Calculations on a polar Pca2_1 ZrO₂(001) slab between the (110) faces of two molybdenum electrodes shorted together (8 cation planes thick, bcc Mo strained to fit the film, abrupt single-domain model, polarization counted from cubic fluorite, with 1/2 N added for each outermost cation at its top interface, polarized away from the top interface) with r2SCAN+rVV10 (remark: not checked against measurements) yield an out-of-plane electric field E_film (negative if opposed to the polarization P) of -0.4 MV/cm.
Calculations on the reaction Si-O + HBr → Si-Br + H-O of one molecule with one Si-O bond in amorphous carbon-doped silicon oxide (SiCOH) with a methyl/Si molar ratio of one third (represented by Si₃₀C₁₀O₅₅H₃₀) (representative scissile bond of 1.62 Å, attacked Si center 4-fold coordinated by O, departing O 2-fold by Si with a bond angle of 137°) with r2SCAN on r2SCAN+rVV10 geometries (remark: the same calculation in r2SCAN+rVV10 missed its lab check on reaction energies; the glass is a bond-switching model; the attacked bond doesn't fully break) yield a ΔrE relative to the infinitely separated molecule and glass, negative if exoergic of 1.50 eV.
With LAK on r2SCAN geometries, we obtain for an O atom (bonded to 3 In and 1 Ga; 3.21 Å from the defect) at an O vacancy (charge 0; the missing O was bonded to 4 In; nearest metals In at 1.8 Å, In at 2.1 Å, In at 2.4 Å, In at 2.6 Å and In at 3.8 Å) in amorphous In-Ga-Zn oxide (In:Ga:Zn = 3:1:1) (remark: such values missed their lab check; a learned potential made the glass; the sign means little, as η is near 1) an electric quadrupole coupling constant C_Q of the O-17 nucleus of 1.61 MHz.
With r2SCAN (VASP), we obtain for P on Se's site at the I2 stacking fault on (0001) in CdSe (space group P6₃mc, hexagonal) (charge state -1) (remark: not checked against measurements; uncertain by about 0.01 eV from the potential step across the fault) a dopant segregation energy at the site closest to the fault plane, taken from the side of the polar fault with the lower dopant energy, negative values meaning segregation is favored of 0.014 eV and a dopant segregation energy at the most favorable site near the fault, taken from the side of the polar fault with the lower dopant energy, negative values meaning segregation is favored of -0.003 eV.
Calculations on the recoil ejection of HfBr2 from the surface of monoclinic HfO₂(1̄11), starting from the bare surface, with 2 Br put in place of O at 0.8 per nm² (kick along the outward normal to the entire HfBr₂ group with the ligands it shares with neighbours, 5 Hf–O and 3 Br–Hf surface bonds, Hf 1.98 Å beneath the top atom, cell area 1.31 nm², 0 K) with r2SCAN+rVV10 on r2SCAN geometries (remark: not checked against measurements) yield a neutral HfBr₂ removal energy at frozen geometry of 20.12 eV.
With transition-state theory with Eckart tunneling on r2SCAN-D4//ωB97X-D3(BJ), we obtain for the gas-phase oxidative addition Ir(CH2CHCH2)(CO)3 + N2H4 → Ir(CH2CHCH2)(NH2)2(CO)3 (remark: the same calculation in ωB97M-V missed its lab check on rates; may be far slower at low pressure) a log10 k at 100 °C (high-pressure limit, k in cm³ molecule⁻¹ s⁻¹) of -43.6, a log10 k at 200 °C (high-pressure limit, k in cm³ molecule⁻¹ s⁻¹) of -37.1, a log10 k at 300 °C (high-pressure limit, k in cm³ molecule⁻¹ s⁻¹) of -32.8 and a log10 k at 400 °C (high-pressure limit, k in cm³ molecule⁻¹ s⁻¹) of -29.7.
Calculations on a ZrSSe monolayer on a GaSe monolayer in AbbA CbA stacking, with ZrSSe ordered Se-Zr-S from the bottom (sites labeled bottom to top, uppercase for anions and lowercase for cations, strained to the same lattice parameter) with rev-vdW-DF2 (remark: not checked against measurements; sensitive to the choice of valence shells) yield an E − E(AbbA BaC) of -19.37 meV per unit cell and a vertical distance between the nearest atomic planes of adjacent layers of 3.053 Å.
With optB88-vdW//rev-vdW-DF2, we obtain for AlH3(N(CH3)3) adsorbed on Al-terminated RuAl(100) precovered with 2.5 (EtCp) per nm² (simulation cell of 1.61 nm² in the surface plane) (remark: the same calculation in rev-vdW-DF2 missed its lab check on clean surfaces; the layer rearranges into a higher form than its reference, and a lower one may exist; the search may have missed a lower arrangement of the layer; the clean surface's cell may differ in width) a shift in adsorption energy vs. the clean surface (positive if weaker) of 0.57 eV.